crystal & case & theory & remark & result \\
\hline
OH-terminated a-WO3 (4.1 OH/nm²) as a model for tungsten native oxide & reaction aniline → NHPh* + H* (by N-H scission), 1.46 nm² cell & optB88-vdW//r2SCAN+rVV10 & r2SCAN+rVV10 missed its lab check on barriers; one patch of a glass that a learned potential made & activation barrier relative to the adsorbed state 1.67 eV; transition-state energy relative to the separated reactants 0.49 eV \\
otherwise H-covered Ge(001)-2×1 & reaction Ge2H6(g) → GeH3* + GeH3* (dissociative adsorption) at the two atoms of one dimer (bare Ge and bare Ge), 2.56 nm² cell & HSE06-D3(BJ)//r2SCAN+rVV10 & r2SCAN+rVV10 missed its lab check on barriers & Ea from the adsorbed state 0.98 eV; transition-state energy relative to the separated reactants 0.25 eV; ΔE‡_overall, largest rise from any state to a subsequent one 0.98 eV \\
clean Si-terminated Ge(001)-(2×1) & reaction Si2H6(g) → Si2H5* + H* (dissociative adsorption) at the two atoms of one dimer (bare Si and bare Si), 2.56 nm² cell & r2SCAN+rVV10 & this method missed its lab check on barriers & Ea from the adsorbed state 0.19 eV; transition-state energy relative to the separated reactants -0.42 eV; reverse barrier 2.11 eV; ΔE‡_overall, largest rise from any state to a subsequent one 0.19 eV \\
amorphous SiO2 (4.1 OH/nm²) & etch step (*O)3Si(OH) + HF(g) + NH3(g) → (*O)3SiF + H2O(g) + NH3(g) (HF replacing OH, with NH3 as the proton's relay), at a site where one Si atom starts bonded to O at 1.60, O at 1.63, O at 1.64, O at 1.64 Å, 1.45 nm² cell & HSE06-D3(BJ)//r2SCAN+rVV10 & r2SCAN+rVV10 missed its lab check on barriers; a higher saddle may lie on the way; one patch of a glass that a learned potential made; one site of one small amorphous model; the surface is metastable, as it has a lower form & Ea from the adsorbed state 0.99 eV; transition-state energy relative to the separated reactants -0.77 eV; Ea,rev (from an intermediate) 0.31 eV; highest overall barrier between any state and a later state, with the desorption step counted 1.54 eV \\
fluorinated wurtzite ZnO(10-10), with 11.9 F per nm² & ligand transfer F* + BBr3 → Br* + BFBr2, which hands Br to a top Zn atom (originally bonded to 4 F and 1 O), 1.34 nm² cell & HSE06-D3(BJ)//r2SCAN+rVV10 & r2SCAN+rVV10 missed its lab check on barriers; a barrierless path may exist; a higher saddle may lie on the way; much of the barrier may be the way back from a partly reacted state; the barrier may be largely the molecule's release from another site; the surface is metastable, as it has a lower form & Ea from the adsorbed state 0.65 eV; transition-state energy relative to the separated reactants -0.47 eV; barrier for the reverse step, starting from the adsorbed products 2.05 eV; highest overall barrier between any state and a later state, with the desorption step counted 1.05 eV \\
OH-terminated amorphous Al2O3 (7.2 OH nm⁻²) & reaction O-H* + HfCl4 → O-HfCl3* + HCl, 1.11 nm² cell & optB88-vdW//r2SCAN+rVV10 & r2SCAN+rVV10 missed its lab check on barriers; includes a surface proton's move; one patch of a glass that a learned potential made; other bonds change too; the saddle may be that of another motion; the slab has a lower form & activation barrier relative to the adsorbed state 0.85 eV \\
α-AlF3(01-12), five-coordinated site & ligand transfer F* + AlCl(CH3)2 → CH3* + AlFCl(CH3), which hands CH3 to a top Al atom (originally bonded to 5 F), 1.92 nm² cell & r2SCAN+rVV10 & this method missed its lab check on barriers; a higher saddle may lie on the way; the saddle may be that of another motion & Ea from the adsorbed state 0.67 eV; transition-state energy relative to the separated reactants -1.53 eV; barrier for the reverse step, starting from the adsorbed products 0.49 eV; highest overall barrier between any state and a later state, with the desorption step counted 3.09 eV \\
clean Si(001)-(2×1) surface with rebonded SB step edges & reaction AsH2C(CH3)3(g) → AsHC(CH3)3* + H* (dissociative adsorption) at two neighbouring rebonded atoms at a step's foot (bare Si and bare Si), 4.73 nm² cell & r2SCAN+rVV10 & this method missed its lab check on barriers; other bonds change too; the steps were kept buckled, though a level form with spins is lower in some methods & Ea from the adsorbed state 0.23 eV \\
W(110) (clean surface) & reaction CH3O3S* + H2 → MeSO3H + H* at a full inhibitor layer of methanesulfonic acid (bound by MeSO3H → CH3SO3* + ½ H2; 6.1 per nm²), 1.48 nm² cell & r2SCAN+rVV10 & this method missed its lab check on layers' densities and losses; a higher saddle may lie on the way & activation barrier relative to the adsorbed state 1.09 eV; transition-state energy relative to the separated reactants 1.01 eV \\
amorphous InGaZnO4 with a surface OH concentration of 6.9 per nm² & reaction O-H* + O-SiH2(NHtBu)* → (O)2SiH2* + tBuNH2 (later ligand exchange; following O-H* + SiH2(NHtBu)2 → O-SiH2(NHtBu)* + tBuNH2; the grafted Si is bonded to one O of the surface), 1.16 nm² cell & r2SCAN+rVV10 & this method missed its lab check on barriers; may be largely strain; one patch of a glass that a learned potential made; the saddle covers only part of the step & activation barrier 0.65 eV; ΔE‡_rev (adsorbed products) 0.07 eV \\
pristine CoSi2(111) with its top three atomic layers stacked Si/Co/Si & etch step Cl2(g) → 2 Cl (each on 1 Co and 1 Si) (Cl2 breaking its Cl-Cl bond), 1.10 nm² cell & r2SCAN+rVV10 & not checked against measurements; no saddle was found; the barrier from the intact adsorbed state is unknown & forward activation energy, relative to the initial state (IS) 0.00 eV \\
otherwise H-terminated 4H-SiC(000-1) & reaction PH2* → PH* + H* (decomposition of an adsorbed fragment; the group's H moves to a surface C atom that is two bonds from its site) at two neighbouring top atoms (C-PH2 and bare C), 0.98 nm² cell & HSE06-D3(BJ)//r2SCAN+rVV10 with a CCSD(T) cluster correction & r2SCAN+rVV10 missed its lab check on barriers & activation barrier 0.62 eV; reverse barrier 1.64 eV \\